According to r2SCAN+rVV10, GaBr₂ (No. 12) has a shortest distance from Ga to another atom of 2.310 Å.